Calculated properties

Calculations on a surface Al atom (bonded to 4 O, and to Cl of the adsorbate; 1.0 Å below the adsorbate-free surface's top heavy atom) beside reacted TiCl4 (split into Cl3Ti (on Al and O) and Cl (on Al)) on clean a-Al2O3 slab (coverage 0.90 × 10¹⁴ cm⁻²) with PBEsol ΔSCF on r2SCAN+rVV10 geometries (remark: its lab check passed, but had no case like this; one small patch, and a learned potential made the glass; other products may be lower) yield a ΔBE(Al 2p3/2) vs. the substrate peak of 0.36 eV.

With r2SCAN ΔSCF on r2SCAN+rVV10 geometries, we obtain for a surface Al atom (bonded to 6 Ru and 3 Al, and to O of the adsorbate; level with the adsorbate-free surface's top heavy atom) beside adsorbed atomic O on clean RuAl(110) slab (coverage 1.00 × 10¹⁴ cm⁻²) (remark: its lab check passed, but had no case like this) a ΔBE(Al 2p3/2) vs. the substrate peak of 0.38 eV, an initial-state component of the Al 2p3/2 binding energy shift with respect to the substrate line of 0.37 eV and a relaxation contribution to the Al 2p3/2 chemical shift with respect to the substrate peak of 0.01 eV.